{"compound": "bare Ge(100), with buckled dimers (p(2×2))", "system": "recoil ejection of Ge from the surface, kick along the outward normal to the Ge atom, which has 4 Ge-Ge bonds to the surface and lies 1.62 Å below the highest atom, 1.28 nm² cell at 0 K, one trajectory after a recoil of 9.06 eV", "method": "r2SCAN molecular dynamics", "backward pull on the Ge atom 10.46 fs into the trajectory [eV/Å]": 3.12, "backward pull on the Ge atom 22.62 fs into the trajectory [eV/Å]": 3.30, "backward pull on the Ge atom 36.17 fs into the trajectory [eV/Å]": 1.86, "backward pull on the Ge atom 50.72 fs into the trajectory [eV/Å]": 1.27, "backward pull on the Ge atom 66.25 fs into the trajectory [eV/Å]": 1.49, "backward pull on the Ge atom 83.35 fs into the trajectory [eV/Å]": 1.54}
{"compound": "bare Si0.5Ge0.5(100), with buckled dimers (p(2×2))", "system": "recoil ejection of Ge from the surface, kick 50° from the outward normal at a random open azimuth to the Ge atom, which has 2 Ge-Ge and 1 Ge-Si bonds to the surface and is outermost, 1.22 nm² cell at 0 K, one trajectory after a recoil of 11.74 eV", "method": "r2SCAN molecular dynamics", "backward pull on the Ge atom 14.46 fs into the trajectory [eV/Å]": 2.07, "backward pull on the Ge atom 30.63 fs into the trajectory [eV/Å]": 2.38, "backward pull on the Ge atom 50.62 fs into the trajectory [eV/Å]": 1.24, "backward pull on the Ge atom 71.95 fs into the trajectory [eV/Å]": 0.71, "backward pull on the Ge atom 96.1 fs into the trajectory [eV/Å]": 0.54, "backward pull on the Ge atom 122.44 fs into the trajectory [eV/Å]": 0.72}